DFT results

[r2SCAN+D3(BJ)] WHfS₃Te (P3m1), at 2 GPa: (V − V_0)/V_0 = -4.435 %